First-principles data

TaCu3Te2Se2 [Cmm2] | r²SCAN+rVV10 | heat of formation -0.43 eV/atom
GaLiSi2Se6 [Cc], (100) slab | DFT-r2SCAN | surface energy σ 0.31 J/m2
GaPt3Sc4 [Im-3m] | DFT-r2SCAN | photon-energy span of the hyperbolic band 0.00 eV | chroma in the L*a*b* color space 15.3 | CIELAB lightness 71 | CIE a* 6 | b* value 14 | lowest of the three principal plasma energies 5.07 eV
Al3Cu2Ca [P6/mmm] | phonons alone in PBEsol, at 300 K | electron MFP at 300 K 16.9 nm
BeHgS2 [I-42d] | HSE06+D3 | computed E_g 2.65 eV
ilmenite-type VCuO3 [R-3] | phonons at Γ and the response to a field (r²SCAN+U) | ε_s (AMSET input) 30.0 | effective POP energy 50 meV
CaC4O4 [I4_1/amd] | a photodiode's simulation (drift-diffusion, with HSE06's gap and AMSET on r²SCAN's bands) | bandwidth (BW) as a photodiode 0.475 GHz | bandwidth-efficiency product 0.47 GHz | saturation photocurrent density 42.3 A/cm² | QE at 213 nm 100 %
PdScSi [Pnma] | DFT-r2SCAN | density 6.00 g cm⁻³ | formation energy ΔE_cp relative to the most competing phases -24 meV per atom | cohesive energy (E_coh) 5.27 eV/atom | electronic density of states at the Fermi level N(E_F) 0.46 per eV per atom